Simulation summary

Within HSE06 hybrid DFT, Bi1 Cl6 In1 Rb2 [Fm-3m] is found to have a volume of 36.6 Å^3/atom. Sc1 Te2 [Immm] was studied in r2SCAN meta-GGA, where its volume equals 27.6 Å^3/atom.